First-principles data

crystal & case & method & remark & result \\
\hline
CHC adsorbate on a Sc/Si-terminated ScSi(010) slab (bulk axes c < a < b) & - & RPBE//rev-vdW-DF2 & the same calculation in rev-vdW-DF2 missed its lab check & formation energy w.r.t. CH$_{4}$(g) + H$_{2}$(g) 3.53 eV \\
Sn(NMe2)4 adsorbed on GaN(0001), with NH2 on three in four of the top Ga atoms and NH3 on the rest & coverage 0.95 per nm², intact & r2SCAN+rVV10 & the slab has an unscreened polarization field & closest nonbonded H···H contact between adsorbate and surface 2.26 angstrom; largest change in Sn-N bond length on adsorption 0.027 angstrom; largest change in C-N bond length on adsorption 0.011 angstrom \\
YAG (Al$_{5}$O$_{12}$Y$_{3}$) & Cl interstitial defect & DD-RSH-CAM & a lower state may be missing; the guest may have taken a host atom's site; this method missed its lab check on levels & ZPL (h⁺ capture at q = -1) 4.61 eV; Franck-Condon shift d$_{FC}$ for capture of a hole by a center of charge -1 2.59 eV; vertical emission energy for radiative hole capture by the -1 state 2.02 eV; spectral width of the emission at room temperature (h⁺ capture, initial q = -1) 0.98 eV \\
product complex of the gas-phase silylation Ni(Me-amd)2 + SiH4 → Ni(Me-amd)(SiH3) + HMe-amd & singlet; HMe-amd: N,N'-dimethylacetamidine, Me-amd: N,N'-dimethylacetamidinate & ωB97X-D3(BJ) & - & Ni–N separation for the bond that undergoes scission in the reaction 1.90 angstrom; MBO(Ni–N) for the bond broken during the reaction 0.54; H–Si separation for the bond that undergoes scission in the reaction 2.63 angstrom; MBO(H–Si) for the bond broken during the reaction 0.03; Ni-Si bond distance (bond that forms during the reaction) 2.23 angstrom; Mayer bond order (MBO) of the Ni–Si bond created during the reaction 0.91 \\